Simulation summary

Within DFT (LDA), Pb₃Si₂C₃ in Fmm2, orthorhombic is found to have an average DOS within approximately ±0.2 eV of the Fermi level of 0.595 states/eV per atom.
ordered LaOCl₀.₅Br₀.₅ in P4mm, tetragonal was studied in DFT-PBEsol, where its low-frequency dielectric constant equals 15.5.